Simulation summary

Compound; Space group; System; Functional; Remark; Result
(10-10)-oriented AlN whose outermost Al atoms each carry one OH and whose outermost N atoms each carry one H; -; "Br atom (no bond to the surface; accepting 2 H bonds from N, accepting 2 H bonds from O) of reacted HBr (split into Br (with no bond to the surface) and H (on O)), coverage 1.08 per nm²"; r2SCAN on r2SCAN+rVV10 geometries; "the surface is metastable, as it has a lower form; other products may be lower"; "ground-state Bader charge of Br -0.71 e; Q_Bader of Br (final state, incl. core-hole charge) 0.07 e; change in adsorbate Bader electron population from the ground state to the core-hole state (overestimates electron transfer) 0.21"
Ni₃Si; Pm-3m; one Br atom captured by the Ni monovacancy, Br next to 11 Ni and 1 Si, one Si atom moved from its own site to a site of Ni; r²SCAN; -; "QTAIM atomic charge q(Br) -0.40 e; volume of the Br atom's Bader basin 14.9 Å3"